DFT results

Formula & Symmetry & System & Theory & Remark & Formation energy [eV/atom] \\
\hline
ordered W$_{0.5}$Mo$_{0.5}$Se$_{2}$ & Cmm2 & - & HSE06 hybrid DFT & doubtful: it includes the strain energy of another functional's geometry & -0.68 \\
Ni$_{3}$W$_{4}$ & P6/mmm & - & MACE-MPA-0 (machine-learned potential) & - & 0.01 \\
Al$_{7}$Ni$_{2}$Mn$_{2}$ & C2/m & - & BEEF-vdW & doubtful: the cells may be in different spin or electronic states, so their differences needn't come from the stated change & -0.38 \\
GaZnIr$_{2}$ & Fm$\bar{3}$m & - & r2SCAN meta-GGA & - & -0.41 \\
Hf$_{2}$TeSe$_{6}$ & P$\bar{3}$1m & - & LAK & doubtful: it includes the strain energy of another functional's geometry & -0.93 \\
ordered Cd$_{0.2}$Mg$_{0.8}$S$_{0.4}$Se$_{0.6}$ & I$\bar{4}$m2 & - & PET-OMat-S (machine-learned potential) & - & -1.18 \\
K2MnGeF6 & R-3 & - & HSE06 hybrid DFT & - & -2.64 \\
NiCu$_{3}$ & P4/mmm & - & AM05 & doubtful: it includes the strain energy of another functional's geometry & 0.01 \\
In$_{3}$LiCo$_{4}$ & P4/mmm & - & OFR2 & doubtful: it includes the strain energy of another functional's geometry & 0.19 \\
CuRhLu$_{2}$Ge$_{4}$ & Amm2 & - & GGA-PBEsol & - & -0.60 \\
Ba2IrNiZn6 & R-3m & - & GGA-PBEsol & - & -0.25 \\
ordered ZnSe$_{0.375}$Te$_{0.625}$ & P3m1 & - & optB88-vdW & doubtful: it includes the strain energy of another functional's geometry & -0.52 \\
Ca4Cu3Zn & Pmm2 & - & OFR2 & doubtful: it includes the strain energy of another functional's geometry & -0.13 \\
SnNbHf$_{2}$ & Cmcm & - & optPBE-vdW & doubtful: it includes the strain energy of another functional's geometry & -0.23 \\
HgSrKSb & P$\bar{4}$3m & - & HSE06 hybrid DFT & doubtful: it includes the strain energy of another functional's geometry & -0.71 \\
Co$_{7}$Mo & P$\bar{6}$m2 & - & TM & doubtful: it includes the strain energy of another functional's geometry & 0.06 \\
Pd$_{2}$HfMg & Fm$\bar{3}$m & - & r2SCAN-L & - & -0.66 \\
CaFeBi2O6 & R3 & - & DFT-LDA & - & -1.85 \\
Bi$_{5}$InSr$_{2}$ & Cmmm & - & HSE06 hybrid DFT & - & -0.45 \\
Mo$_{2}$Ca$_{2}$NO$_{5}$ & P4/mmm & - & GGA-PBEsol & - & -2.20 \\
BaFeRhO6 & P312 & - & HSE06 hybrid DFT & doubtful: it includes the strain energy of another functional's geometry & -1.28 \\
Pb$_{3}$BaS$_{4}$ & P4/mmm & - & HSE06 hybrid DFT & doubtful: it includes the strain energy of another functional's geometry & -0.97 \\
Pt$_{5}$Co$_{3}$ & P4/mmm & - & GGA-PBEsol & - & -0.09 \\
Cr4CN & I-4m2 & - & r2SCAN meta-GGA & doubtful: a missing or small moment may come from starting with too little spin, or none & 0.04 \\
LaCu4In & Cmmm & - & PET-OMat-S (machine-learned potential) & - & -0.21 \\
BiZrLu & P4/nmm & - & PET-OMat-S (machine-learned potential) & - & -0.46 \\
ordered Sr$_{0.75}$Ca$_{0.25}$ZrO$_{3}$ & P$\bar{4}$2m & - & SevenNet-l3i5 (machine-learned potential) & - & -3.22 \\
Mg$_{4}$Y$_{3}$Sr & P4/mmm & - & GGA-PBEsol & - & -0.05 \\
W$_{2}$NbTa$_{3}$C$_{3}$ & P3m1 & P3m1 order with 12% unlike pairs & HSE06 hybrid DFT & doubtful: it includes the strain energy of another functional's geometry & -0.52 \\
CuMn$_{7}$N$_{2}$ & P4/mmm & - & r2SCAN meta-GGA & doubtful & -0.27 \\
ordered Mg$_{0.25}$Zn$_{0.75}$Se$_{0.5}$Te$_{0.5}$ & Cmm2 & - & GGA-PBEsol & - & -0.62 \\
YIn$_{3}$Sc$_{2}$N$_{6}$ & P3m1 & - & MS2 & doubtful: it includes the strain energy of another functional's geometry & -0.87 \\